First-principles data

α-Al2O3 (#167), calcium atom occupying an aluminum lattice site adjacent to a zinc atom occupying an aluminum lattice site, ground-state structure at each charge state q by HSE06 (remark: the supercell may bias an open shell's anisotropy; not checked against measurements) -> lowest eigenvalue of the elastic dipole tensor in charge state -1, with the Fermi level at the VBM (positive for lattice expansion) 17.9 eV, middle of the three eigenvalues of the elastic dipole P, charge state q = -1, Fermi level pinned at the VBM, P > 0 for expansion 29.8 eV, largest eigenvalue of the defect force-dipole tensor at charge -1, with the Fermi level at the valence band edge (positive when the defect expands the lattice) 37.4 eV
3C-SiC (#216), aluminum atom occupying a silicon lattice site adjacent to an aluminum atom occupying a silicon lattice site, ground-state structure at each charge state q by HSE06 (remark: the pair may not be bound; not checked against measurements) -> lowest eigenvalue of the elastic dipole tensor in charge state -2, with the Fermi level at the VBM (positive for lattice expansion) 10.9 eV, middle of the three eigenvalues of the elastic dipole P, charge state q = -2, Fermi level pinned at the VBM, P > 0 for expansion 11.7 eV, largest eigenvalue of the defect force-dipole tensor at charge -2, with the Fermi level at the valence band edge (positive when the defect expands the lattice) 12.0 eV
wurtzite GaN (P63mc), Si on Ga's site next to a vacancy of Ga, in its lowest form at each charge by r²SCAN (remark: not checked against measurements) -> lowest eigenvalue of the elastic dipole tensor in charge state -1, with the Fermi level at the VBM (positive for lattice expansion) -7.6 eV, middle of the three eigenvalues of the elastic dipole P, charge state q = -1, Fermi level pinned at the VBM, P > 0 for expansion -3.3 eV, largest eigenvalue of the defect force-dipole tensor at charge -1, with the Fermi level at the valence band edge (positive when the defect expands the lattice) -2.0 eV
HfZrO4 (Pc), Mg on Hf's site next to Sr on Hf's site, an ordered alloy, in its lowest form at each charge by r²SCAN (remark: not checked against measurements) -> algebraically smallest eigenvalue of Pij, the elastic dipole tensor, in the 0 charge state (positive if the crystal expands) 6.2 eV, P2 (q = 0), elastic dipole tensor eigenvalue with P1 ≤ P2 ≤ P3 (positive for expansion) 16.1 eV, highest principal component of the elastic dipole tensor, P_max (charge state 0, positive for expansion of the host) 26.2 eV